{"compound": "cubic indium phosphide", "space_group": "F-43m", "system": "diffusion of interstitial Ge, path: the lowest for long-range travel, charge +2", "method": "DFT-PBEsol", "migration barrier Em [eV]": 1.28}
{"compound": "rhombohedral calcium disilicide", "space_group": "R-3m", "system": "v_Si center", "method": "DFT-r2SCAN", "remark": "this method missed its lab check on diffusion in compounds; a lower path may exist", "activation energy for migration along [001] [eV]": 5.21, "c-axis diffusion activation energy Q, E_f + Em, stoichiometric composition at 300 °C [eV]": 6.19}
{"compound": "tetragonal molybdenum disilicide", "space_group": "I4/mmm", "system": "diffusion of interstitial Ru", "method": "DFT-r2SCAN", "remark": "not checked against measurements", "migration energy in the (001) plane [eV]": 2.14, "activation energy for migration in three dimensions [eV]": 2.81}
{"compound": "CuAu-I ordered InGaAs2", "space_group": "P-4m2", "system": "diffusion of interstitial Ni, an ordered alloy, path: the lowest for long-range travel, charge 0", "method": "DFT-HSE06", "remark": "not checked against measurements", "migration barrier Em [eV]": 0.52}
{"compound": "orthorhombic nickel monosilicide", "space_group": "Pnma", "system": "Sn diffusion by exchange with a vacancy, on Si's site, paired with a vacancy of Si, axes b < a < c", "method": "DFT-r2SCAN", "remark": "not checked against measurements; an upper bound; activation energies built on it missed their lab check", "migration energy along [010] [eV]": 1.51, "upper bound on the 3D migration barrier [eV]": 1.77, "energy of the highest solute–vacancy exchange transition state above the lowest-energy solute–vacancy pair [eV]": 0.60}
{"compound": "Al adatom on Al/Cu-terminated D513 Cu2Al3(11-20)", "system": "ideal cut", "method": "DFT-PBEsol", "remark": "the same calculation in r2SCAN missed its lab check on pure metals' adatoms; this ideal face wouldn't be stable in equilibrium", "migration barrier along [001] [eV]": 0.47, "hopping barrier across [001] [eV]": 1.28}
{"compound": "hexagonal hafnium", "space_group": "P6_3/mmc", "system": "diffusion of interstitial Ru", "method": "PBEsol on r²SCAN geometries", "remark": "not checked against measurements; a lower path may be missing; activation energies built on it missed their lab check", "migration energy along [001] [eV]": 0.25, "activation energy for migration in three dimensions [eV]": 0.25}
{"compound": "the Al adatom on Al/Ru-terminated Os2Al3-type Ru2Al3(110)", "system": "ideal cut", "method": "DFT-r2SCAN", "remark": "this method missed its lab check on pure metals' adatoms; this ideal face wouldn't be stable in equilibrium; uses lower magnetic states in which it wasn't relaxed", "migration barrier along [-110] [eV]": 1.09}
{"compound": "tetragonal titanium trialuminide", "space_group": "I4/mmm", "system": "Pt diffusion by exchange with a vacancy, on Al's site, paired with a vacancy of Al", "method": "DFT-r2SCAN", "remark": "not checked against measurements; an upper bound; activation energies built on it missed their lab check", "migration energy in the (001) plane [eV]": 1.62, "upper bound on the 3D migration barrier [eV]": 2.04, "energy of the highest solute–vacancy exchange transition state above the lowest-energy solute–vacancy pair [eV]": 1.60}
{"compound": "β-Ga2O3", "space_group": "C2/m", "system": "Ni migration by the interstitial mechanism, path: the lowest for long-range travel along one line, charge +2", "method": "DFT-PBEsol", "remark": "not checked against measurements", "migration barrier Em [eV]": 0.43}
{"compound": "tetragonal tungsten disilicide", "space_group": "I4/mmm", "system": "La diffusion by exchange with a vacancy, on Si's site, paired with a vacancy of Si", "method": "RPBE on r²SCAN geometries", "remark": "not checked against measurements; an upper bound; activation energies built on it missed their lab check", "migration energy in the (001) plane [eV]": 2.00, "upper bound on the 3D migration barrier [eV]": 3.01}
{"compound": "cubic zirconium nitride", "space_group": "Fm-3m", "system": "Zr diffusion via vacancies, self-diffusion", "method": "PBEsol on r²SCAN geometries", "remark": "not checked against measurements; activation energies built on it missed their lab check", "activation energy for migration in three dimensions [eV]": 4.61}